{"formula": "Ru(0001) with a quarter monolayer of atomic oxygen adsorbed at hcp hollows in a (2×2) arrangement", "case": "Cl atom (in Cl3MoO; bonded to Mo, and to Ru of the surface; one of 2 alike) of reacted MoOCl4 (split into Cl3MoO (on O and Ru) and Cl (on Ru)), coverage = 0.99/nm2", "xc": "r²SCAN on r²SCAN+rVV10 geometries", "remark": "other products may be lower", "Cl Bader charge (ground state) [e]": -0.49, "Bader charge on Cl in the core-hole state, including the charge of the hole [e]": 0.01, "extra electrons in the adsorbate's Bader volumes with the core hole relative to the ground state (overestimate of charge transfer)": 0.66, "difference between the highest and lowest initial-state Cl 2p3/2 shifts of like atoms [eV]": 0.06}
{"formula": "otherwise H-covered Si(001)-2×1", "case": "reaction Cl* + H* → HCl(g) (recombinative desorption) at the two atoms of one dimer (Si-Cl and Si-H), 2.36 nm² cell", "xc": "RPBE//r²SCAN+rVV10", "remark": "not checked against measurements", "ΔE to the non-interacting products (reaction energy) [eV]": 2.50}
{"formula": "an O vacancy with added H near the interface of amorphous Al2O3 on amorphous SiO2", "case": "1.2 Å into the amorphous Al2O3 from interface 1", "xc": "hybrid DFT (HSE06)", "remark": "one site in one model; this method missed its lab check", "one third of the trace of the 27Al hyperfine tensor A, atom with the most spin, charge state 0 [MHz]": 450.2}
{"formula": "clean (100) surface of TiN", "case": "reaction Si2Cl6 → SiCl3* + SiCl3* (dissociative adsorption; SiCl3 = trichlorosilyl), 1.16 nm² slab cell", "xc": "transition-state theory on RPBE//r²SCAN+rVV10", "remark": "r2SCAN+rVV10 missed its lab check on barriers", "log10 of the rate constant in s⁻¹ from the adsorbed state at 100 °C": 7.1, "log10 of the rate constant in s⁻¹ from the adsorbed state at 200 °C": 8.3, "log10 of the rate constant in s⁻¹ from the adsorbed state at 300 °C": 9.1, "log10 of the rate constant in s⁻¹ from the adsorbed state at 400 °C": 9.7}
{"formula": "Si₂H₆ on unpassivated, bare Ti(0001)", "case": "coverage 0.84 per nm², reacted: split into Si2H2 (on Ti) and 4 × H (on Ti), 4 Si-H bonds opened", "xc": "rev-vdW-DF2", "remark": "the same calculation in r2SCAN+rVV10 missed its lab check; the program warned about an electronic state", "reactive adsorption energy from the gas (negative if exothermic) [eV]": -7.11}
{"formula": "a-Si₃N₄ with 4.3 NH₂/nm² and 4.3 NH/nm²", "case": "Zr atom (bonded to 4 N, and to N of the surface) of intact adsorbed Zr(NMe2)4, coverage = 0.86/nm2", "xc": "r²SCAN ΔSCF on r²SCAN+rVV10 geometries", "remark": "not checked against measurements; one small patch, and a learned potential made the glass; the surface is metastable, as it has a lower form; partly dissociated, with a bond stretched by over 18%; a bond of the surface opens; less sure for a transition metal in a compound", "core-level Zr 3d5/2 binding-energy shift (relative to Zr bonded to 4 N in gaseous Zr(NMe2)4) [eV]": -0.24, "initial-state part of the Zr 3d5/2 shift (relative to Zr bonded to 4 N in gaseous Zr(NMe2)4) [eV]": 0.66, "final-state (screening) part of the Zr 3d5/2 shift (relative to Zr bonded to 4 N in gaseous Zr(NMe2)4) [eV]": -0.90}
{"formula": "zinc-blende BP", "sg": "F-43m", "case": "W on B's site", "xc": "r²SCAN with HSE06 band edges", "highest stable charge q [e]": 1, "minimum stable charge state [e]": -1}
{"formula": "fluorinated α-Al2O3(0001), with 10.2 F per nm²", "case": "reaction Al* + 3 F* + Sn(acac)2(g) → Al vacancy + AlF2(acac)(g) + SnF(acac)(g) at a top Al atom (originally bonded to 3 F and 3 O), in a rebuilt form of the surface, 1.37 nm² cell", "xc": "rev-vdW-DF2//r²SCAN+rVV10", "remark": "r2SCAN+rVV10 missed its lab check on which materials etch; the starting site has a lower form; the surface has many rebuilt forms, and lower ones may exist", "overall energy of reaction per atom etched [eV]": 2.73}
{"formula": "InGaZnO4 (R3m) with Lu on 6.25% of the Zn sites (7.7×10²⁰ cm⁻³)", "case": "crystal with Ga and Zn in separate layers, periodic array of neutral dopants, at the undoped r2SCAN lattice, no spin-orbit coupling", "xc": "TASK on r²SCAN geometries", "remark": "not checked against measurements", "folding-corrected band slope dE/dk at the Fermi surface relative to the undoped band's": 1, "unfolded spectral weight at the Fermi level [%]": 99, "site-projected band weight on Lu (Fermi surface) [%]": 0.5, "projected weight of the undoped band on the atom to be replaced, at the Fermi surface [%]": 0.5}
{"formula": "SiC adsorbed on Si-terminated Mo3Si(110)", "xc": "rev-vdW-DF2", "closest C(ads)–Si(surf) contact [Å]": 1.79, "closest C(ads)–Mo(surf) contact [Å]": 2.11, "shortest Si(adsorbate)–Si(surface) bond length [Å]": 2.45, "closest Si(ads)–Mo(surf) contact [Å]": 2.81, "C–Si bond distance in the adsorbate [Å]": 1.83}
{"formula": "intermediate of the gas-phase protolysis Pt(MeCp)(CH3)3 + HI → Pt(MeCp)(CH3)2I + CH4", "case": "singlet electronic state, Pt still bonded to C and H newly bonded to C, no other reacting bonds present", "xc": "PW6B95-D3(BJ)//ωB97X-D3(BJ)", "remark": "not checked against measurements", "ΔH_298 with respect to the isolated reactants [kJ/mol]": 65.9}
{"formula": "ruthenium aluminide (RuAl)", "sg": "Pm3̄m", "case": "Hf on Al's site at the antiphase boundary on (112), 1/2[111̄] shift, after a sideways translation away from the ideal geometry", "xc": "PBEsol on r²SCAN geometries", "remark": "not checked against measurements", "E_seg at the site nearest the fault plane, negative for binding [eV]": 0.225, "segregation energy at the lowest-energy site near the fault (negative = bound) [eV]": 0.096}
{"formula": "the reaction CHCHCHCHCH* → CHCHCCHCH* + H* on Ni-terminated δ-Ni2Si(100) (axes b < a < c)", "xc": "harmonic transition-state theory on optB88-vdW//rev-vdW-DF2", "remark": "the same calculation in rev-vdW-DF2 missed its lab check on barriers", "log10 of the rate constant of the forward reaction in s⁻¹ at 200 °C": 4.0, "log10 of the rate constant of the forward reaction in s⁻¹ at 300 °C": 5.6, "log10 of the rate constant of the forward reaction in s⁻¹ at 400 °C": 6.8, "lg(k_rev/s⁻¹) at 300 °C, site-normalised, unit coverages": 5.3}
{"formula": "hydroxylated (101) face of α-cristobalite SiO₂ with 4.9 OH nm⁻² present as single silanols", "case": "band of the O-H stretch of OH bonded to two Hf (one mode per cell) at the reacting site after the step Hf-O-H* + HfCl4 → Hf-O-HfCl3* + HCl (earlier: HfCl4 binds at O-H and loses Cl as HCl, then H2O replaces the grafted group's Cl with OH, releasing HCl (three times)), lateral cell size 1.6 nm²", "xc": "DFT-PBEsol", "remark": "the product may have lower forms", "bond length averaged over the stretching bonds [Å]": 0.973}
{"formula": "[FeCl₃(H₂O)₃](aq) + Cl⁻(aq) ⇌ [FeCl₄]⁻(aq) + 3 H₂O", "xc": "r²SCAN-D4/SMD//B3LYP-D4 with no outer waters", "remark": "the same calculation in ωB97M-V/SMD missed its lab check; the method's mean absolute error on like measurements is 8.8 log units", "log10 of the association constant at 25 °C": 13.1}
{"formula": "amorphous Ga2O3", "case": "Ga atom (bonded to 4 O; 2.90 Å from the defect) at an O vacancy holding two H (charge +2; as one H on metal and a hydroxyl; the missing O was bonded to 3 Ga; nearest metals Ga at 1.8 Å, Ga at 1.9 Å, Ga at 2.2 Å, Ga at 2.8 Å and Ga at 2.9 Å)", "xc": "LAK on r²SCAN geometries", "remark": "such values missed their lab check; a learned potential made the glass", "NQCC C_Q for Ga-71 [MHz]": 26.8}
{"formula": "WF₆ adsorbed on chlorinated m-HfO₂(1̄11) (2.3 nm⁻² terminal Cl, 6.9 nm⁻² bridging Cl)", "case": "0.76 intact molecules per nm²", "xc": "rev-vdW-DF2//r²SCAN+rVV10", "remark": "not checked against measurements", "adsorption energy (negative if bound) [eV]": -0.24}
{"formula": "monocation [VO(OH)(H₂O)₄]⁺ in water solution", "case": "distorted octahedron, spin multiplicity 2", "xc": "ωB97M-V/SMD//B3LYP-D4 with no outer waters", "q_IAO(V) [e]": 1.43, "average H2O ligand charge (IAO) [e]": 0.16, "IAO charge on the hydroxide ligand [e]": -0.52, "oxo ligand charge (IAO) [e]": -0.56, "highest IAO charge on any H atom [e]": 0.444, "V spin population": 1.12}
{"formula": "single Mo vacancy at the bcc-Mo(310) surface", "case": "bulk-terminated surface", "xc": "RPBE", "remark": "the same calculation in r2SCAN missed its lab check on pure metals' adatoms", "E_m (∥ [001]) [eV]": 1.62, "defect formation energy plus migration barrier in the [001] direction [eV]": 1.92, "migration energy perpendicular to [001] [eV]": 2.04, "sum of the formation and migration energies for diffusion across [001] [eV]": 2.34}
{"formula": "amorphous In-Ga-Zn oxide (In:Ga:Zn = 1:3:6)", "case": "Ga atom (bonded to 4 O; 2.45 Å from the defect) at interstitial H (charge -1; as a hydroxyl; nearest metals Zn at 2.3 Å, Zn at 2.4 Å, Ga at 2.4 Å, Zn at 2.7 Å and Zn at 2.9 Å)", "xc": "DFT (r2SCAN)", "remark": "such values missed their lab check; a learned potential made the glass; metals trap two of the electrons, and in HSE06 such forms are almost never as stable as charge +1; the sign means little, as η is near 1", "NQCC C_Q for Ga-71 [MHz]": -12.7, "η_Q": 0.93}
{"formula": "a shorted capacitor of tetragonal (P4mm) KNbO3 (001) between Al(001) electrodes", "case": "17 cation planes thick, ending in NbO2, fcc Al strained to fit the film, abrupt single-domain model, at the interface that the polarization points toward", "xc": "r²SCAN+rVV10", "remark": "not checked against measurements", "film–electrode spacing, measured from the outermost cations to the first electrode plane [Å]": 2.02, "Δz_buckling (first electrode layer) [Å]": 0.00, "areal Bader charge density of the nearer half of the electrode [e/nm²]": 5.55, "mean Bader charge on the outermost oxygen atoms of the film [e]": -1.41, "maximum height of the film's O atoms above its outermost cation plane [Å]": 0.02}
{"formula": "the first intermediate in the aqueous cleavage of the V-O bond of VO(OH)2-OVO(OH)2 (a cluster model of V2O5) by F⁻", "case": "3 further explicit waters, etchant at 1 mol/L, a path on which the metal first binds the new group; at this point: with the bond whole and a new group other than water on the metal", "xc": "ωB97M-V/SMD//B3LYP-D4", "V–O(leaving group) Wiberg bond index": 0.86, "IAO net charge q(V) of the central atom [e]": 1.48, "IAO atomic charge on the departing O atom [e]": -0.81, "Wiberg bond index of the newly formed V–F bond": 0.65}
{"formula": "bare NiAl (110) substrate", "case": "C atom (in a molecule with no bond to the surface; bonded to 2 H and 2 C; one of 2 alike) of intact adsorbed Ru(EtCp)2, coverage = 1.08/nm2", "xc": "r²SCAN+rVV10", "smallest bond length d(C–H) [Å]": 1.09, "longest C–H bond length [Å]": 1.10, "shortest C-C bond distance [Å]": 1.50, "longest C–C bond [Å]": 1.52, "height above the topmost non-hydrogen atom of the adsorbate-free surface [Å]": 5.0}
{"formula": "wurtzite-type AlN with magnesium substituted on 6.25% and tungsten on 2.08% of the cation sites", "case": "fully relaxed, single Al₄₄Mg₃WN₄₈ SQS", "xc": "r²SCAN+rVV10", "volume per cation site [Å^3]": 21.14, "c/a axial ratio": 1.593, "average internal parameter u": 0.3832}
{"formula": "germanium (Ge)", "case": "Hᵢ-Si_Ge pair, at the measured lattice, charge +1, C3v symmetry, local vibrational mode: the highest of 4, an asymmetric Si-H-Ge stretch", "xc": "hybrid DFT (HSE06)", "remark": "rough, as the stretch pulls hard on its neighbours", "harmonic vibrational frequency (64-site supercell, single k-point) [cm^-1]": 1989}
{"formula": "clean Re(0001) surface", "case": "etch step Cl2(g) → 2 Cl (each on 3 Re) (Cl2 breaking its Cl-Cl bond), lateral cell area of 1.05 nm²", "xc": "rev-vdW-DF2//r²SCAN+rVV10", "remark": "not checked against measurements", "energy of reaction, separated reactants to product [eV]": -4.97}
{"formula": "bare Cu(111) following oxygen adsorption, 18.2 × 10¹⁴ cm⁻² O added", "case": "removal of one surface atom as Cu(g), lateral cell area of 0.66 nm²", "xc": "r²SCAN+rVV10", "remark": "not checked against measurements; a rebuilt layer, which a real surface needn't reach; an upper bound; r2SCAN+rVV10's magnetism here may be an artefact", "E_rem, lowest value among the sites found, any ligands sourced from the surface [eV]": 4.51}
{"formula": "amorphous 1:1:4 indium-gallium-zinc oxide", "case": "O atom (bonded to 2 Ga and 2 Zn; 3.33 Å from the defect) at interstitial H (charge +1; as a hydroxyl; nearest metals Zn at 2.4 Å, Ga at 2.5 Å, Zn at 2.7 Å, Zn at 2.7 Å and Zn at 2.7 Å)", "xc": "HSE06 on r²SCAN geometries", "remark": "such values missed their lab check; a learned potential made the glass; includes a lasting rearrangement of the glass", "¹⁷O quadrupolar coupling constant C_Q [MHz]": 2.56}
{"formula": "TaN", "sg": "P-6m2", "case": "free-standing 0.44 nm diameter [0001] nanowire, 4 atoms per repeat, as Ta2N2, 300 K, current along the wire", "xc": "PBEsol on rescaled r²SCAN geometries", "remark": "not checked against measurements", "G_ball [G₀]": 2.01, "ballistic conductance per unit cross-sectional area [×10¹⁵ S/m²]": 1.05, "ballistic G/A as a fraction of the bulk value": 32.9, "electrical conductivity normalized to the bulk value for the same constant relaxation time": 36.8, "majority-spin fraction of the ballistic conductance [%]": 75}
{"formula": "Li adatom on free-standing graphene with a divacancy having 4 edge C atoms substituted by N", "xc": "rev-vdW-DF2 on r²SCAN+rVV10 geometries", "remark": "the same calculation in r2SCAN+rVV10 missed its lab check", "depth of the deepest binding site below the free-atom energy (positive if bound) [eV]": 5.11, "energy relative to an adatom on the pristine sheet at its deepest site [eV]": -3.80}
{"formula": "gaseous ScS⁺", "case": "singlet, cation of: scandium monosulfide", "xc": "ωB97X-D3(BJ)", "Sc–S distance [Å]": 2.054}
{"formula": "gaseous TiF2⁺", "case": "doublet, cation of: titanium difluoride", "xc": "ωB97X-D3(BJ)", "ZPVE [eV]": 0.113}